Simulation summary

| Crystal | Symmetry | Case | Theory | Remark | Result | observed |
|---|---|---|---|---|---|---|
| Fe4Co4PtNi | P4mm | substitutional chromium impurity at the iron site (Cr_Fe) (site 1 of 4), substituted fraction x = 1/16 | r2SCAN+rVV10 | - | D(E) averaged from about 0.4 eV below to about 0.4 eV above EF 0.483 states/eV per atom; spin polarization near the Fermi level -31.37 %; maximum site-projected spin moment 3.115 μ_B | - |
| Hf8CN5 | Cm | - | LDA | - | D(E) averaged from about 0.4 eV below to about 0.4 eV above EF 0.474 states/eV per atom | - |
| SrLaAg2Ge2 | P-3m1 | neutral Sr vacancy, 24-atom cell | r2SCAN | - | D(E) averaged from about 0.4 eV below to about 0.4 eV above EF 0.686 states/eV per atom | - |
| Co9PdB4P2 | C2/m | two solute atoms far from each other | r2SCAN+rVV10 | - | D(E) averaged from about 0.4 eV below to about 0.4 eV above EF 0.569 states/eV per atom; spin polarization near the Fermi level -33.14 %; total magnetization of the cell 19.39 μ_B; maximum site-projected spin moment 1.130 μ_B | - |
| Y4PtAl3 | Pmm2 | substitutional copper impurity at the platinum site (Cu_Pt), substituted fraction x = 1/4 | vdW-DF3-opt1 | - | D(E) averaged from about 0.4 eV below to about 0.4 eV above EF 0.879 states/eV per atom | - |
| MnPt2Sn4 | R-3m | - | vdW-DF-C09 | - | D(E) averaged from about 0.4 eV below to about 0.4 eV above EF 0.416 states/eV per atom; spin polarization near the Fermi level -14.07 %; maximum site-projected spin moment 3.571 μ_B | - |
| Zr3S2Te4 | P3m1 | - | r2SCAN+D3(BJ)-ATM | - | D(E) averaged from about 0.4 eV below to about 0.4 eV above EF 0.227 states/eV per atom | - |
| MgMoRh2 | P4/mmm | substitutional cadmium impurity at the magnesium site (Cd_Mg), substituted fraction x = 1/8 | PBEsol | - | D(E) averaged from about 0.4 eV below to about 0.4 eV above EF 0.664 states/eV per atom | - |
| In2CuGa | P4/mmm | - | mBEEF | - | D(E) averaged from about 0.4 eV below to about 0.4 eV above EF 0.391 states/eV per atom | - |
| Ba3Au2Zn2P4 | P-3m1 | substitutional copper impurity at the zinc site (Cu_Zn), substituted fraction x = 1/8 | r2SCAN | - | D(E) averaged from about 0.4 eV below to about 0.4 eV above EF 0.092 states/eV per atom | - |
| NbW4Mo | C2/m | Ta substituting for W (next to 2 Mo, 1 Nb and 5 W), 1 in 24 | PBEsol | doubtful | D(E) averaged from about 0.4 eV below to about 0.4 eV above EF 0.457 states/eV per atom | - |
| K3TiNb2O9 | P-3m1 | neutral niobium-on-potassium antisite (Nb_K) (site 2 of 2), simulation box of 30 atoms | mBEEF | - | D(E) averaged from about 0.4 eV below to about 0.4 eV above EF 0.062 states/eV per atom | - |
| VWN2 | P3m1 | - | vdW-DF-C09 | - | D(E) averaged from about 0.4 eV below to about 0.4 eV above EF 0.424 states/eV per atom | - |
| HfMn3Pt12 | P4/mmm | neutral Pt vacancy (site 3 of 5), 32-atom cell | r2SCAN+rVV10 | - | D(E) averaged from about 0.4 eV below to about 0.4 eV above EF 0.660 states/eV per atom; spin polarization near the Fermi level 14.61 %; total magnetization of the cell 27.27 μ_B; maximum site-projected spin moment 4.205 μ_B | - |
| FePd9Ag2 | P4/mmm | substitutional indium impurity at the silver site (In_Ag), substituted fraction x = 1/4 | r2SCAN+rVV10 | - | D(E) averaged from about 0.4 eV below to about 0.4 eV above EF 0.804 states/eV per atom; spin polarization near the Fermi level -23.00 %; total magnetization of the cell 10.39 μ_B; maximum site-projected spin moment 3.595 μ_B | - |
| CaVB4 | P6/mmm | Nb substituting for V, 1 in 4 | optB88-vdW | - | D(E) averaged from about 0.4 eV below to about 0.4 eV above EF 0.330 states/eV per atom | - |
| Pd2InSb | P-6m2 | substitutional gallium impurity at the indium site (Ga_In), substituted fraction x = 1/8 | optB88-vdW | - | D(E) averaged from about 0.4 eV below to about 0.4 eV above EF 0.492 states/eV per atom | - |
| Mn2Fe4GeGa | Amm2 | - | PBEsol | - | D(E) averaged from about 0.4 eV below to about 0.4 eV above EF 0.931 states/eV per atom; spin polarization near the Fermi level 3.17 %; maximum site-projected spin moment 1.894 μ_B; mixing energy relative to Mn6GeGa and Fe6GeGa in the Amm2 structure -7.223 meV/atom | - |
| YIrAsO | P4/nmm | neutral nitrogen at an interstitial site (N_i), simulation box of 32 atoms | LDA | - | D(E) averaged from about 0.4 eV below to about 0.4 eV above EF 0.228 states/eV per atom | - |
| Ca3YAu4 | Im-3m | - | PBEsol | - | D(E) averaged from about 0.4 eV below to about 0.4 eV above EF 0.624 states/eV per atom | - |
| NiRhCo8Pt | Cm | - | r2SCAN | - | D(E) averaged from about 0.4 eV below to about 0.4 eV above EF 0.871 states/eV per atom; spin polarization near the Fermi level -70.81 %; maximum site-projected spin moment 2.051 μ_B; mixing energy relative to Rh2Co8Pt and Ni2Co8Pt in the C2/m structure -1.027 meV/atom | - |
| AgCu2I4 | P-42m | neutral copper-site vacancy (V_Cu), simulation box of 28 atoms | r2SCAN | - | D(E) averaged from about 0.4 eV below to about 0.4 eV above EF 0.883 states/eV per atom | - |
| Ca2IrCuN | P4/mmm | neutral nitrogen-site vacancy (V_N), simulation box of 30 atoms | r2SCAN | - | D(E) averaged from about 0.4 eV below to about 0.4 eV above EF 0.357 states/eV per atom | - |
| HfNb3WC5 | R3m | neutral C vacancy (site 4 of 5), 40-atom cell | r2SCAN | - | D(E) averaged from about 0.4 eV below to about 0.4 eV above EF 0.313 states/eV per atom | - |
| Ta4NbW11 | P-4m2 | substitutional hafnium impurity at the tungsten site (Hf_W) (site 2 of 7), 4.55% Hf-doped | rev-vdW-DF2 | - | D(E) averaged from about 0.4 eV below to about 0.4 eV above EF 0.546 states/eV per atom | - |
| Ti3Mo | Fm-3m | - | r2SCAN+SOC | doubtful | D(E) averaged from about 0.4 eV below to about 0.4 eV above EF 1.296 states/eV per atom; maximum site-projected spin moment 1.063 μ_B; maximum magnitude of the site-projected orbital moment 0.014 μ_B | - |
| Ta2RhC | R-3m | Nb substituting for Ta, 1 in 14 | mBEEF | - | D(E) averaged from about 0.4 eV below to about 0.4 eV above EF 0.538 states/eV per atom | - |
| A15 V3Sn | - | substitutional scandium impurity at the tin site (Sc_Sn), substituted fraction x = 1/8 | PBEsol | - | D(E) averaged from about 0.4 eV below to about 0.4 eV above EF 1.317 states/eV per atom | - |
| ZrSc3N4 | Pm-3m | neutral nitrogen-site vacancy (V_N) (next to 4 Sc and 2 Zr), simulation box of 32 atoms | rev-vdW-DF2 | - | D(E) averaged from about 0.4 eV below to about 0.4 eV above EF 0.168 states/eV per atom | - |
| Ti3ZnN | P6_3/mmc | neutral hydrogen at an interstitial site (H_i), simulation box of 30 atoms | r2SCAN | - | D(E) averaged from about 0.4 eV below to about 0.4 eV above EF 0.414 states/eV per atom | - |
| Ca2ScCu9 | C2/m | - | r2SCAN | - | D(E) averaged from about 0.4 eV below to about 0.4 eV above EF 0.517 states/eV per atom | - |
| YMn2Ge2 | I4/mmm | - | r2SCAN | - | D(E) averaged from about 0.4 eV below to about 0.4 eV above EF 0.487 states/eV per atom; spin polarization near the Fermi level -41.95 %; maximum site-projected spin moment 3.813 μ_B | ordered moment 2.95 μB (for Mn) |